One impact of a neutral 50 eV Xe atom on clean (100) surface of silicon with buckled dimers in a p(2×2) arrangement (perpendicular impact on a slab at 0 K, lateral offsets of 1.79 Å from an uppermost Si and 0.84 Å from Si lying 1.4 Å below the top, depth positive below the highest host atom) was studied in r2SCAN molecular dynamics (remark: one trajectory, not a mean), where its kinetic energy of the impinging particle at a simulation time of 48.9 fs equals 31.74 eV, its kinetic energy of the impinging particle at a simulation time of 175 fs equals 3.12 eV, its kinetic energy of the impinging particle at a simulation time of 457 fs equals 1.14 eV, its kinetic energy of the impinging particle at a simulation time of 751 fs equals 0.92 eV and its kinetic energy of the impinging particle at a simulation time of 1045 fs equals 1.32 eV.